formula & system & theory & remark & Al 2p3/2 XPS binding energy referred to the vacuum level of the surface before adsorption and calibrated to a single measured peak [eV] \\
\hline
Al2O3 (amorphous, 7.2 surface OH per nm²) & surface Al atom (bonded to 5 O, and to N of the adsorbate; 2.0 Å below the adsorbate-free surface's top heavy atom) beside intact adsorbed aniline, adsorbed at an areal density of 0.90/nm² & HSE06 ΔSCF on r2SCAN+rVV10 geometries & one small patch, and a learned potential made the glass; the surface is metastable, as it has a lower form; its calibration, in a metal, may not carry over & 79.73 \\